According to r2SCAN, RbNaZn2As2 (space group P-3m1) (on the lattice of RbNaZn2P2) has a calculated band gap Eg of 1.02 eV.
According to WC, PbCdSn₂Se₄ (space group P2/m) has a calculated band gap Eg of 0.00 eV.
At the HSE06 level, ScZrTi2Sb2 (space group I4mm) (remark: without LO-TO splitting) shows a maximum zone-center phonon frequency (no LO-TO splitting) of 299 cm^-1.
At the HSE06 level, BaAg2SiSe4 (space group I-42m) shows a volume per atom of 26.5 Å³ per atom.
According to r2SCAN, Cu₄ZnAl (space group C2/m) ((100) in-plane biaxial strain of +0.75%) (remark: doubtful: it relaxed to a cell whose proportions differ from the given one's by over 8%) has a mean density of states in a window of roughly ±0.2 eV centred on EF of 0.252 states/eV per atom, an elastic strain energy of 0.619 meV per atom and a mean in-plane stress σ∥ (positive = tensile) of 1.178 GPa.
At the GLLB-SC level, BaCa₂Bi₂ (space group P3̄m1) shows a directionally averaged hole effective mass (harmonic mean) of 0.393 mₑ.
At the r²SCAN+D3(BJ) level, Sn2PtS4Se2 (space group C2/m) (+0.5% biaxial strain in the (100) plane) shows a minimum optical phonon frequency ω_min at the Γ point (imaginary modes negative) of 56.73 cm^-1.
At the HSE06 level, ScRh₂Ag (space group P4/mmm) shows a calculated band gap Eg of 0.00 eV.
According to LDA (VWN), RuPt3Ni2 (space group P3m1) has a mean density of states in a window of roughly ±0.2 eV centred on EF of 1.765 states/eV per atom, a DOS spin polarization near EF of -40.34 % and a maximum site-projected spin moment of 0.750 Bohr magnetons.
Experimentally, LaC2 (I4/mmm) has a band gap of 0 eV (tI6 (CaC2 type), a metal, no gap). At the r2SCAN level, tetragonal lanthanum carbide shows a calculated band gap Eg of 0.00 eV.
At the HSE06 level, Na₂MnSnI₆ (space group R3) shows a heat of formation of -1.04 eV atom⁻¹.
At the OFR2 level, CdAg₂TiS₄ (space group I4̄) shows a heat of formation of -0.73 eV atom⁻¹.